Crystal	Symmetry	System	Method	Remark	Result
rhombohedral AlGaInScO6	R3, No. 146	-	SevenNet-l3i5 (machine-learned potential)	-	E_f -2.42 eV atom⁻¹
BiSbSTe2	-	As_Te defect (next to 3 Sb) in a sheet, 7.14% As substitution	DFT-HSE06	doubtful: the k-mesh, or the interpolation on it, may be too coarse	calculated largest gap near EF 1.008 eV; calculated energy of the lowest unoccupied state relative to the highest occupied state 0.032 eV; net spin magnetic moment per cell 1 μ_B; maximum local spin moment 0.067 μ_B
Li2FeNiO4	I-4m2	-	DFT-r2SCAN	-	maximum local spin moment 3.187 μ_B
orthorhombic AlIn2As2Sb	Imm2, No. 44	(1 0 0)-oriented surface, 6.5 Å thick film	DFT-r2SCAN	-	calculated band-gap energy 0.53 eV
Zr4C3N	R-3m	S substituting for N, 1 in 4	DFT-PBEsol	-	a-axis lattice constant 3.318 Å; c 32.44 Å; ⟨d⟩ from the doped site to its 6 NNs 2.485 Å; relative change in volume per atom 2.745 %
orthorhombic ZnMgO2	Cmmm, No. 65	-	rigid-ion Morse (force field)	-	volume 12.4 Å³/atom
tetragonal TaTiSr2O6	P4/mmm, No. 123	H_i^× defect, 30-site supercell	DFT-PBE	-	mean density of states in a window of roughly ±0.4 eV centred on EF 0.251 states/eV per atom
cubic elemental magnesium	Fm-3m, No. 225	N_i^× defect, 27-site supercell	r²SCAN+D3(BJ)	-	mean density of states in a window of roughly ±0.4 eV centred on EF 0.421 states/eV per atom
rock-salt LiCl	Fm-3m	(001) surface, 5.1 Å film	DFT-PBE	doubtful: it includes the strain energy of another functional's geometry	surface energy γ 0.08 J/m^2
antiperovskite SnCa3O	Pm-3m, No. 221	-	MACE-MPA-0 (machine-learned potential)	-	K0 61 GPa
orthorhombic PdWSi	Pnma, No. 62	(0 0 1)-oriented surface, 7.5 Å thick film	DFT-PBE	-	WF 4.59 eV
monoclinic magnesium metagermanate	C2/m, No. 12	(1 0 0)-oriented surface, 10.7 Å thick film	DFT-PBEsol	-	surface energy γ 0.93 J/m^2
epsilon-Hf3N2	-	C_i^× defect, 35-site supercell	DFT-PBE	-	maximum change in position of a host atom 0.093 Å
orthorhombic AgCo3	Pmmn, No. 59	(1 0 0)-oriented surface, 4.1 Å thick film	EAM (force field)	-	surface energy γ 1.46 J/m^2
Pd2Ni2SiGe3	Pm	Mn substituting for Ni (next to 4 Ge, 4 Pd and 2 Si), under +3% of biaxial strain in the (001) plane (on the ordered crystal's own axes), 12.5% Mn	DFT-PBEsol	-	a-axis lattice constant 5.649 Å; lattice parameter b 3.590 Å; c 5.770 Å; ⟨d⟩ from the doped site to its 10 NNs 2.640 Å; relative change in volume per atom 0.395 %
rhombohedral AlInZnO4	R3m, No. 160	(11-20)-oriented surface, 8.2 Å thick film	DFT-r2SCAN	-	electron affinity (EA) 3.97 eV